Calculated properties

In-Zn-O in the amorphous phase (In:Zn at. ratio 5:1), O atom (bonded to 3 In and 1 Zn; 3.53 Å from the defect) at interstitial H (charge -1; as a hydroxyl; nearest metals In at 2.5 Å, In at 2.6 Å, In at 2.6 Å, In at 2.7 Å and In at 3.0 Å) by r2SCAN (remark: not checked against measurements; a learned potential made the glass; it may ionize in a larger cell; metals trap two of the electrons, and in HSE06 such forms are almost never as stable as charge +1; includes a lasting rearrangement of the glass; without the cell's charged background, about 0.2 eV higher per unit of positive charge; with the core hole its sign may differ) -> initial-state O 1s binding-energy shift (relative to its element's mean in the defect-free film) 0.07 eV, initial-state O 1s binding-energy shift (relative to the same atom without the defect) -0.53 eV
gas-phase oxidative addition MoCp2 + Si2H6 → Mo(SiH3)2Cp2 by ωB97X-D3(BJ) -> reaction entropy at 298 K and 1 bar -198.3 J/(mol K), zero-point contribution to the reaction enthalpy 20.1 kJ/mol
CaZrO₃ perovskite, (110) film, +2% biaxial epitaxial strain, Pnma by r2SCAN+rVV10 (remark: not checked against measurements) -> effective coordination number of Zr 6, largest displacement of Zr from its ideal site 0.00 Å, largest displacement of O from its ideal site 0.63 Å
Si, aluminum–hydrogen complex (Al_{Si}–Hᵢ), charge 0, Cs symmetry, local vibrational mode: the highest of 2, mainly a stretch of Si-H by r2SCAN -> share of the mode's kinetic energy (on the defect's H) 0.98, angle of the motion from a ⟨111⟩ direction (for the defect's H) 4 degrees